cobalt metal in No. 194, [0001]-oriented step edge on the (10-10) face, (3-1-20) vicinal slab, no reconstruction, step height 1 layer, terrace width 6.1 Å, short first interlayer spacing on the terrace, second-lowest-energy step-edge termination (PBEsol), minimum coordination number 5 at Co
functional: LDA on rescaled PBEsol geometries
remark: the same calculation in r2SCAN+rVV10 missed its lab check
energy to form one repeat length of step edge: 1179 meV
step energy per unit length: 301.0 meV/Å